formula & symmetry & theory & V/N [Å3/atom] \\
\hline
Mg$_6$Te$_5$Se & C2/m & r²SCAN & 25.3 \\